| Formula | Space group | Method | Result |
|---|---|---|---|
| SnNiHo | P6̄2m, hexagonal | r²SCAN | Vzz(Sn) 8.61 ×10²¹ V/m²; (Vxx − Vyy)/Vzz at the Sn site 0.48 |
| Ir₂AlSr₆O₁₂ | C2/m, monoclinic | r²SCAN | plasma energy 0.43 eV; Fermi velocity vF (rms) 1.62 ×10⁵ m/s; product of electrical resistivity ρ and carrier mean free path λ 557 ×10⁻¹⁶ Ω m²; ħω_p,min 0.05 eV; max. plasma freq. 0.61 eV; best-axis ρλ 296 ×10⁻¹⁶ Ω m² |
| Cr₃C | Cmcm, orthorhombic | r²SCAN | cell volume per atom 10.2 Å³/atom |
| PdRh | P3m1, trigonal | r²SCAN | cell volume per atom 14.3 Å³/atom |